niobium(IV) carbide, slab cut parallel to the (001) plane, roughly 11 Å in thickness, outermost Nb sites occupied by Hf by DFT-PBE → vacuum work function 3.26 eV
delta′-niobium mononitride(10-10) (space group P6_3/mmc, No. 194), d_slab = 7.7 Å by DFT-PBEsol → vacuum work function 3.67 eV; vs observed: NbN (phase not stated): work function 3.92 eV
AuAg3(0001) (space group P6_3/mmc, No. 194), d_slab = 4.7 Å by DFT-PBEsol → vacuum work function 4.71 eV
NiCuAl2(110) (space group P4/mmm, No. 123), d_slab = 8.3 Å by DFT-PBE → vacuum work function 4.70 eV
Ba4BiSb(100) (space group I4mm, No. 107), d_slab = 5.3 Å by DFT-PBE → vacuum work function 2.02 eV
TiCoSi4(010) (space group Amm2, No. 38), d_slab = 3.5 Å by DFT-PBEsol → vacuum work function 4.67 eV
YPtGa3 (space group I-4m2), (100) surface, 8.1 Å film by DFT-r2SCAN → vacuum work function 4.19 eV
HgPb2Sn(010) (space group Cm, No. 8), d_slab = 3.4 Å by DFT-r2SCAN → vacuum work function 4.04 eV
B2 RuTi(110) (space group Pm-3m, No. 221), d_slab = 6.5 Å by DFT-PBEsol → vacuum work function 4.67 eV
β-MoSi2 (space group P6222), (0001) surface, 11.0 Å film by DFT-HSE06 → vacuum work function 4.16 eV; vs observed: MoSi2 (I4/mmm): work function 4.73 eV
WGeSi (space group I4mm), (110) surface, 9.2 Å film by DFT-PBE → vacuum work function 4.22 eV
Ru3Sb(111) (space group Pm-3m, No. 221), d_slab = 9.0 Å by DFT-PBE → vacuum work function 4.45 eV
B31 nickel monosilicide(001), d_slab = 8.4 Å by AM05 → vacuum work function 4.27 eV; vs observed: NiSi (Pnma): work function 4.84 eV
C54 titanium disilicide(001) (space group Fddd, No. 70), d_slab = 10.6 Å by PW91 → vacuum work function 3.72 eV; vs observed: TiSi2 (Fddd): work function 3.95 eV
PtNiGeSi(110) (space group Pmm2, No. 25), d_slab = 7.1 Å by DFT-PBEsol → vacuum work function 5.00 eV
Ta2NbP3(10-10) (space group P-62m, No. 189), d_slab = 9.9 Å by DFT-PBEsol → vacuum work function 4.23 eV
CaNiZnP2(100) (space group I-4m2, No. 119), d_slab = 3.9 Å by PBE+rVV10L → vacuum work function 4.40 eV
HfTiN2(110) (space group P4/mmm, No. 123), d_slab = 4.4 Å by DFT-PBEsol → vacuum work function 2.68 eV
TiWSi4(010) (space group Amm2, No. 38), d_slab = 6.7 Å by DFT-r2SCAN → vacuum work function 4.69 eV
C14 TaCr2(10-10), d_slab = 12.6 Å by DFT-r2SCAN (remark: doubtful) → vacuum work function 4.34 eV
GeBi2Se4 (space group R3m, No. 160), two-dimensional crystal, 1 layer thick by rev-vdW-DF2 (remark: doubtful) → vacuum work function 5.07 eV
HfWO4 (space group Cmmm), (010) surface, 3.5 Å film by DFT-r2SCAN → vacuum work function 4.78 eV
ZrS (space group P4/nmm), (110) surface, 5.1 Å film by DFT-PBE → vacuum work function 3.20 eV
WMoSi4 (space group C2/m), (100) surface, 3.9 Å film by DFT-PBE → vacuum work function 4.38 eV